compound, symmetry, theory, remark, result
Ba2InGaO5, "Ima2, orthorhombic", r²SCAN, doubtful, hole mass (harmonic mean over directions) 0.714 m_e
ZnAl4As4Se, "R3m, rhombohedral", r²SCAN, -, hole mass (harmonic mean over directions) 0.335 m_e
W3S4TeSe, "Imm2, orthorhombic", rev-vdW-DF2, doubtful: the gap is so narrow that the bands may be inverted, hole mass (harmonic mean over directions) 0.965 m_e
CsRb3C4O4, "Amm2, orthorhombic", vdW-DF-C09, doubtful, hole mass (harmonic mean over directions) 3.164 m_e
RhTeBr, "C2/m, monoclinic", r2SCAN+D3(BJ), -, hole mass (harmonic mean over directions) 0.985 m_e
LiBS2, I-42d, r²SCAN, -, hole mass (harmonic mean over directions) 0.495 m_e
Sr2SbAsO6, "C2/m, monoclinic", GGA-PBEsol, doubtful, hole mass (harmonic mean over directions) 0.839 m_e
CdHgZn6Te7Se, "Cm, monoclinic", GGA-PBEsol, -, hole mass (harmonic mean over directions) 0.167 m_e; energy of mixing from CdHgZn6Te8 and CdHgZn6Se8 in the Cm structure 8.831 meV/atom